Calculated properties

| Compound | Symmetry | Theory | Result |
|---|---|---|---|
| ordered Sc3Ga0.25Al0.75 | P4/mmm, no. 123 | DFT (r2SCAN) | nearest-neighbour Sc–Ga distance 3.11 Å; distance between nearest scandium atoms 3.11 Å; nearest-neighbour Sc–Al distance 3.13 Å |
| calcium iridium platinum germanide (CaIrPtGe2) | I-4m2, no. 119 | DFT (r2SCAN) | 400–700 nm absorption cross section per volume of a sphere in water in the small-particle limit 19 μm²/μm³; 700–1350 nm absorption cross section per volume of a sphere in water in the small-particle limit 5.4 μm²/μm³ |
| holmium yttrium nitride (HoY2N3) | P-3m1, no. 164 | DFT (r2SCAN) | formation energy from the elements -1.99 eV/atom |
| strontium zinc zirconium sulfide (Sr2ZnZrS5) | Cmc2_1, no. 36 | DFT (r2SCAN) | a-axis electron effective mass 0.26 mₑ; effective mass of electrons along the crystallographic c axis 1.1 mₑ; effective mass of electrons along the crystallographic b axis 11 mₑ |
| intermetallic La12YAl3 | P4/mmm, no. 123 | DFT (r2SCAN) | elastic tensor component C11 56.2 GPa; elastic tensor component C12 25.8 GPa; elastic tensor component C13 24.6 GPa; elastic tensor component C33 52.9 GPa; elastic tensor component C44 22.9 GPa; elastic tensor component C66 27.4 GPa |
| La2FeCuC | P4/mmm | DFT (r2SCAN) | reflectance at a wavelength of 450 nm 48 %; reflectance at a wavelength of 550 nm 49 %; reflectance at a wavelength of 633 nm 49 %; reflectance at a wavelength of 650 nm 50 % |
| AcAg2O4 | C2/c | r2SCAN shifted to the HSE06 gap | RI (long-wavelength limit) 2.66; optical dielectric constant 7.06; refractive index n (λ = 589 nm) 2.35; long-wavelength Δn 0.457; optical anisotropy Δn (589 nm) 0.537; lowest photon energy with direct absorption coefficient α_dir ≥ 1 μm⁻¹ 1.68 eV |
| intermetallic Y2PdSn | P2_1/m, no. 11 | DFT (r2SCAN) | unscreened free-carrier plasma energy ħω_p 1.88 eV; lowest principal unscreened plasma frequency 1.06 eV; energy of the lowest plasmon mode 12.91 eV; localised surface plasmon Q factor (−ε_1/ε_2) for 633 nm light 0.13; fraction of incident sunlight absorbed by an opaque specimen 48 %; luminous transmittance of a 10 nm thick film 33 % |
| intermetallic Y5Ni2Zn | I4/mcm, no. 140 | DFT (r2SCAN) | electron population outside the atomic regions per formula unit 0.07 |
| intermetallic Co3Ir | Pmmm, no. 47 | DFT (r2SCAN) | 400–700 nm absorption cross section per volume of a sphere in water in the small-particle limit 12 μm²/μm³; 700–1350 nm absorption cross section per volume of a sphere in water in the small-particle limit 3.7 μm²/μm³ |
| intermetallic NbMo5 | C2/m, no. 12 | DFT (r2SCAN) | real part of the dielectric function at 633 nm -1.0; Im(ε) at 633 nm 30 |
| potassium iron aluminum fluoride (KFeAlF6) | C2/c, no. 15 | r2SCAN+U | magnetization 0.35 T |
| Ba4Sr2Ca3 | P-1 | DFT (r2SCAN) | formation energy from the elements -0.03 eV/atom |
| CaFeSiO5 | C2/c, no. 15 | r2SCAN+U | V_zz at the Si nucleus 1.68 ×10²¹ V/m²; EFG asymmetry (Si) 0.11 |
| intermetallic SrLaMg4Pt2 | Amm2, no. 38 | DFT (r2SCAN) | color coordinate L* 81; a* coordinate in CIELAB color space -1; b* coordinate in CIELAB colour space 6; colour coordinate C* (CIELAB) 6 |
| intermetallic Y2Rh2Zn | Immm, no. 71 | DFT (r2SCAN) | V_zz at the Y nucleus -5.12 ×10²¹ V/m²; EFG asymmetry (Y) 0.56; V_zz at the Rh nucleus -13.1 ×10²¹ V/m²; EFG asymmetry (Rh) 0.94; V_zz at the Zn nucleus 9.33 ×10²¹ V/m²; EFG asymmetry (Zn) 0.40 |